First-principles data

Q: What does r2SCAN on r2SCAN+rVV10 geometries give for an O atom (in a molecule with no bond to the surface; bonded to H and O; accepting an H bond from O) of intact adsorbed H2O2 on OH-terminated α-cristobalite SiO2(101) bearing 4.9 single Si–OH groups per square nanometer (coverage = 0.61/nm2)?
A: The Bader atomic charge q(O) in the electronic ground state is -0.66 e.

Q: What does r2SCAN on r2SCAN+rVV10 geometries give for an O atom (bonded to Mo, and to Hf of the surface) of intact adsorbed MoO2Cl2 on hydroxylated (-111) face of monoclinic-phase HfO2 bearing 2.3 terminal and 2.3 bridging OH groups per square nanometer (coverage = 0.76/nm2)?
A: The Bader atomic charge q(O) in the electronic ground state is -0.94 e, the final-state Bader charge of O, including the core-hole charge is -0.63 e and the gain in QTAIM electron population of the adsorbate due to the core hole (exaggerates the charge transfer) is 0.29.